DFT results

crystal & space group & case & functional & remark & result \\
\hline
Ga,F-codoped t-Hf$_{0.5}$Zr$_{0.5}$O$_2$ (P42/nmc) with 6.25% Ga on the cation sublattice and 3.12% F on the anion sublattice & - & σ = 0, single SQS configuration, Hf$_{15}$Zr$_{15}$Ga$_2$O$_{62}$F$_2$ & DFT (LDA) & not checked against measurements & calculated bandgap (counting any defect levels) 4.20 eV \\
second intermediate in the aqueous cleavage of the Si-O bond of SiF2-O in the ring SiF2O(SiH2O)3 (a cluster model of SiO2) by water & - & 3 further explicit waters, in pure water, associative path; at this point: adduct & ωB97M-V/SMD//B3LYP-D4 & - & Si–O(leaving group) Wiberg bond index 0.68; net atomic charge of the silicon centre from intrinsic atomic orbitals 1.95 e; IAO atomic charge on the departing O atom -1.02 e \\
(111)-oriented CoSi$_2$ with a bare surface ending in the atomic planes Si, Co, Si & - & Al atom (in CH3Al; bonded to C, and to 3 Si and 3 Co of the surface) of reacted AlMe3 (split into CH3Al (on Co and Si) and 2 × CH3 (on Si)), surface coverage 0.91 nm⁻² & RPBE ΔSCF on r²SCAN+rVV10 geometries & not checked against measurements; other products may be lower & core-level Al 2p3/2 binding-energy shift (relative to Al bonded to 3 C in gaseous AlMe3, after adding the adsorbate-free surface's work function) -1.57 eV \\
m-hafnium oxide & - & F-for-O substitution, charge -1, on the O site with 3 Hf at 2.04 to 2.14 Å, atom: F with 3 Hf at 2.16 to 2.26 Å and 6 O at 2.48 to 2.78 Å, part of the defect & HSE06 ΔSCF on r²SCAN geometries & such values missed their lab check, which had only other elements & F 1s core-level shift with respect to F_O in the +1 charge state -0.77 eV \\
4H-SiC & P63mc & Sb on Si's site next to a vacancy of Si, in the lowest form on its migration path & hybrid DFT (HSE06) & a rival form or path lies close; the supercell may bias an open shell's anisotropy; not checked against measurements & minimum principal component of the elastic dipole tensor, charge state -2, Fermi level at the valence band maximum (positive for expansion) 8.2 eV; elastic dipole tensor, middle principal component, q = -2, E$_F$ at VBM, positive if the defect expands the lattice 17.9 eV; most positive principal value of the elastic dipole tensor for charge state -2, Fermi level pinned at the VBM (positive for an expansive defect) 25.5 eV \\
gas-phase dissociative ionization e⁻ + BH3(SMe2) → BH3 + Me2S⁺ + 2 e⁻ & - & - & PBE0-D3(BJ)//ωB97X-D3(BJ) & not checked against measurements & thermochemical threshold E$_{th}$(0 K) 9.68 eV \\
HfO$_2$:Ti (Pca2₁, Ti on 6.25% of cation sites) & - & film orientation (111), +2% biaxial strain, Hf$_{30}$Ti$_2$O$_{64}$ simulation cell, one quasi-random structure & r²SCAN+rVV10 & - & ECN(Ti) 5.5; average bond length of Ti 1.990 angstrom; ECN(Hf) 6.6; average bond length of Hf 2.135 angstrom; ECN(O) 3.3; average bond length of O 2.124 angstrom \\
reduced-density amorphous InGaZnO$_4$ (ρ = 4.75 g cm⁻³) & - & In atom (with a share of the trapped electrons; neighbours O at 2.14, 2.19, 2.19 and 2.36 Å; nearest metal Ga at 2.74 Å; 3.66 Å from the defect) at interstitial H (charge -1; as a hydroxyl; nearest metals In at 2.7 Å, In at 2.8 Å, In at 2.8 Å, Ga at 2.8 Å and Ga at 2.9 Å) & DFT (r2SCAN) & not checked against measurements; a learned potential made the glass; it may ionize in a larger cell; metals trap two of the electrons, and in HSE06 such forms are almost never as stable as charge +1; includes a lasting rearrangement of the glass; without the cell's charged background, about 0.2 eV higher per unit of positive charge; with the core hole its sign may differ & initial-state In 1s core-level binding energy shift relative to the In average in the defect-free film 0.14 eV; initial-state In 1s core-level binding energy shift relative to the same atom in the defect-free structure -0.22 eV \\
gas-phase oxygen atom transfer reaction Co(CO)2(NO) + N2O → CoO(CO)2(NO) + N2 & - & - & PBE0-D3(BJ)//ωB97X-D3(BJ) & the same calculation in ωB97M-V missed its lab check on activation energies; spin-contaminated; a lower saddle may exist; one step's saddle wasn't found in DFT & H(TS) − H(separated reactants) at 298 K for triplet step 1 of 2 117.8 kJ/mol \\
clean TiN(100) & - & N atom (bonded to H and 2 C, and to Ti of the surface) of intact adsorbed HNMe2, surface coverage 0.86 nm⁻² & PBEsol ΔSCF on r²SCAN+rVV10 geometries & not checked against measurements; the hole is probably overscreened in this small cell & core-level N 1s binding-energy shift (relative to N bonded to H and 2 C in gaseous HNMe2, after adding the adsorbate-free surface's work function) -1.02 eV \\
the gas-phase dissociative electron attachment e⁻ + SeOF4 → SeOF3 + F⁻ & - & - & ωB97M-V//ωB97X-D3(BJ) & not checked against measurements & thermochemical threshold E$_{th}$(0 K) -0.32 eV \\
the asymmetric 34.3° tilt grain boundary about [110], (-6 6 5)/(1 -1 -3) in fcc Cu & - & - & r²SCAN + Landauer transport & this method missed its lab check; may depend on the cell's size & area-specific resistance 0.179 fΩ m²; mean probability of electron backscattering into the ($\bar{6}$ 6 5) grain for incidence from that grain 15.8 %; mean probability of electron backscattering into the (1 $\bar{1}$ $\bar{3}$) grain for incidence from that grain 17.7 %; Landauer conductance per unit area 0.9354 ×10¹⁵ S/m² \\